Simulation summary

| formula | case | method | remark | result |
|---|---|---|---|---|
| gaseous Cu(acac)(PF3) | name: (acetylacetonato)(trifluorophosphine)copper | G0W0@ωB97X-D3(BJ)//ωB97X-D3(BJ) | not checked against measurements | binding energy of occupied level 31, counted from the highest, with levels of like energy grouped 40.3 eV |
| gaseous Ru(NH2)(hfac)(CO)2 | name: amidodicarbonyl(hexafluoroacetylacetonato)ruthenium | G0W0@ωB97X-D3(BJ)//ωB97X-D3(BJ) | not checked against measurements | binding energy of occupied level 31, counted from the highest, with levels of like energy grouped 32.8 eV; binding energy of occupied level 32, counted from the highest, with levels of like energy grouped 35.2 eV; binding energy of occupied level 33, counted from the highest, with levels of like energy grouped 38.4 eV; binding energy of occupied level 34, counted from the highest, with levels of like energy grouped 41.1 eV |